Calculated properties

- Ti$_3$WIrCu$_5$ (Amm2): BLYP density of states within about 0.2 eV of the Fermi energy 0.869 states/eV per atom
- rhombohedral Sb (R-3m), -1% biaxial strain in the (0001) plane: r2SCAN+D3(BJ) (remark: doubtful) density of states within about 0.2 eV of the Fermi energy 0.107 states/eV per atom
- IrPt$_2$NiSi$_2$ (R$\bar{3}$m), at 4 GPa: revPBE density of states within about 0.2 eV of the Fermi energy 0.625 states/eV per atom
- NaLiNbO$_2$ (P3m1): PBEsol density of states within about 0.2 eV of the Fermi energy 0.340 states/eV per atom
- CaCdSn2 (P4/mmm), +2.4% biaxial strain in the (001) plane: revTPSS density of states within about 0.2 eV of the Fermi energy 0.396 states/eV per atom, E$_{strain}$ 5.472 meV/atom, average in-plane stress (tensile positive) 1.968 GPa
- HgSnAsBi (R3m): LDA density of states within about 0.2 eV of the Fermi energy 0.382 states/eV per atom, mean carrier speed at the Fermi energy 4.868 10⁵ m/s
- VNb2CN2 (P-6m2), on the lattice of TaNb2CN2: LDA density of states within about 0.2 eV of the Fermi energy 0.460 states/eV per atom
- Li$_2$AuSn (F$\bar{4}$3m): PBEsol+D3(BJ) density of states within about 0.2 eV of the Fermi energy 0.239 states/eV per atom, mean carrier speed at the Fermi energy 10.84 10⁵ m/s